Simulation summary

Formula	Case	Theory	Remark	Stable charge with the Fermi level at the VBM of 4H-SiC [e]	Stable charge with the Fermi level at the CBM of 4H-SiC [e]
interstitial H near the interface between nitrided SiO2 and the polar faces of 4H-SiC	SiO2/Si-face 4H-SiC(0001) after nitridation, within the amorphous SiO2 layer 3.5 Å from interface 1, q = +1: bound to 1 C, q = -1: bound to 1 Si	DFT-r2SCAN	one site in one model; shallow levels aren't counted; its depth differs with its charge	1	-1